First-principles data

Crystal; System; Method; As off-centering distance d_off [Å]
AlN; aluminum-site arsenic, q = -2, As displaced from the lattice site after relaxation; r2SCAN; 0.52
α-Al2O3; aluminum-site arsenic, q = +2; r2SCAN; 0.06